DFT results

* (010) orthorhombic Hg2 Te3 Zn1 surface (Imm2), thickness t = 6.9 Å: PBE electron affinity 4.1 eV
* (11-20) rhombohedral Mo1 Na1 O2 surface (R-3m), thickness t = 5.7 Å: PBE electron affinity 1.9 eV
* (11-20) rhombohedral Bi1 Na1 S1 Se1 surface (R3m), thickness t = 8.2 Å: r2SCAN+D4 electron affinity 3.0 eV
* (010) monoclinic Al1 B3 N3 P1 surface (Cm), thickness t = 7.0 Å: vdW-DF-C09 electron affinity 4.3 eV
* (11-20) trigonal ordered AlAs0.5Sb0.5 surface (P3m1), thickness t = 8.4 Å: PBEsol electron affinity 3.9 eV
* ZrSnS2Se2 (P2/m), sheet, 1 layer: r2SCAN+rVV10 electron affinity 6.3 eV
* (100) tetragonal ordered Ga0.5Al0.5P surface (P-4m2), thickness t = 5.8 Å: HSE06@PBE electron affinity 4.8 eV
* Mo1 Nb1 Re1 S6, ultrathin sheet: PBE electron affinity 4.5 eV